First-principles data

Formula; System; Functional; Remark; Binding energy with respect to a gas-phase CH3 radical, positive when bound, with charge q = 0 before and after [eV]; Binding energy of CH3 (positive for bound) referenced to the free CH3 radical, E_F at the valence-band maximum of Si [eV]; Passivation energy relative to a free CH3 radical (positive for binding), mid-gap Fermi level in Si [eV]; Passivation energy relative to a free CH3 radical (positive for binding), E_F at the conduction-band edge of Si [eV]
Si4O5N2 on Si(001); Si dangling bond (backed by three Si, a model of the Pb1 centre) with added CH3 near the interface, 1.1 Å into the Si from interface 2; HSE; "one site in one model; the site was built around H, so may be tight; a lower structure may be missing; its depth differs with its charge; not checked against measurements"; 1.64; 1.51; 1.64; 1.64